Compound & Space group & System & Theory & Remark & Result \\
\hline
ZnWO4 & P2/c & +2% biaxial strain in the (010) plane, other dimensions held & r2SCAN & doubtful: two programs disagree under PBEsol & E$_{strain}$ 9.952 meV/atom \\
NbP$_2$ (niobium diphosphide) & C2/m & ε$_{biax}$ = +3% in the (001) plane & r2SCAN & - & E$_{strain}$ 24.93 meV/atom; mean in-plane stress σ$_∥$ (positive = tensile) 7.895 GPa \\